MVS gives Ta4NbMo5 (P4/mmm) ([100]–[001] shear strain: +0.75%) a mean density of states in a window of roughly ±0.2 eV centred on E_F of 0.691 states/eV per atom.

GGA-PBEsol predicts that NaGaTe2 (R-3m) (in the unit cell of NaScTe2) (remark: doubtful) has a mean density of states in a window of roughly ±0.2 eV centred on E_F of 0.349 states/eV per atom.

DFT-LDA predicts that Au2Ag6Sb (Immm) (remark: doubtful) has a mean density of states in a window of roughly ±0.2 eV centred on E_F of 0.263 states/eV per atom.

HSE06 hybrid DFT predicts that Ca2Pt6Si (C2/m) has a mean density of states in a window of roughly ±0.2 eV centred on E_F of 0.263 states/eV per atom.

HSE06 hybrid DFT predicts that Rh3ReAs4 (Pm) (+2% biaxial strain in the (001) plane) has a mean density of states in a window of roughly ±0.2 eV centred on E_F of 0.388 states/eV per atom, an elastic strain energy of 10.57 meV/atom and a mean in-plane stress (negative in compression) of 5.439 GPa.

r2SCAN meta-GGA gives Nb3SnGe5 (C2) a mean density of states in a window of roughly ±0.2 eV centred on E_F of 0.400 states/eV per atom.

mBEEF gives ScHf2VC4 (P2/m) (-4.5% (010) biaxial strain, out-of-plane dimension fixed) a mean density of states in a window of roughly ±0.2 eV centred on E_F of 0.164 states/eV per atom.

SCAN gives HI (Fm-3m) (at 1.5 GPa) a mean density of states in a window of roughly ±0.2 eV centred on E_F of 0.532 states/eV per atom and a ⟨v_F⟩ of 5.499 10⁵ m/s.

HISS predicts that LaPd3B (Pm-3m) has a mean density of states in a window of roughly ±0.2 eV centred on E_F of 0.633 states/eV per atom.

TASK gives ScCuPb (P-62m) a mean density of states in a window of roughly ±0.2 eV centred on E_F of 0.162 states/eV per atom.

rVV10 predicts that Bi2SbGaTe6 (R3m) has a mean density of states in a window of roughly ±0.2 eV centred on E_F of 0.196 states/eV per atom.

r2SCAN meta-GGA gives Cr2NbWN4 (P3m1) (under biaxial strain of -0.8% in the (0001) plane) a mean density of states in a window of roughly ±0.2 eV centred on E_F of 0.375 states/eV per atom and a mean in-plane stress (negative in compression) of -4.395 GPa.